intermetallic RhAl in Pm-3m, #221, Al-site Zn (ZnAl), rich limits set by the pure elements or spontaneous vacancies, ignoring other compounds by RPBE on r2SCAN geometries (remark: not checked against measurements) => solution energy (Rh-rich, Zn from bulk Zn) -1.06 eV, solution energy (Al-rich, Zn from bulk Zn) 0.52 eV